Computed values

| compound | method | remark | distance from Mn to the nearest Se atom, charge state q = +1 [Å] | q_Bader(Mn), charge state +1 [e] | distance from Mn to the nearest Se atom, charge state q = 0 [Å] | q_Bader(Mn), charge state 0 [e] | distance from Mn to the nearest Se atom, charge state q = -1 [Å] | q_Bader(Mn), charge state -1 [e] |
|---|---|---|---|---|---|---|---|---|
| Mn_W defect in a free-standing 2H-WSe2 monolayer | DFT-HSE06 | such sites, shapes and spins missed their lab check | 2.48 | 0.96 | 2.47 | 1.04 | 2.46 | 1.06 |